Computed values

wurtzite aluminium nitride, Zn–Ti defect pair (Zn_Al–Ti_Al), charge -1, spin 1/2, about Cs symmetry, nucleus: N with 2 Al at 1.84 Å, 1 Ti at 1.90 Å and 1 Zn at 2.05 Å, 1.9 Å from the atom with the most spin by DFT-HSE06 => ¹⁴N isotropic hyperfine coupling constant -3.64 MHz, dipolar hyperfine coupling T of ¹⁴N (A∥ = A_iso + 2T) -0.42 MHz, ¹⁴N nuclear quadrupole coupling constant -1.23 MHz, ηQ 0.84, site spin magnetisation (Voronoi-cell integration) -0.009 electrons, l = 0 projected spin population in the atom's PAW sphere -0.002 electrons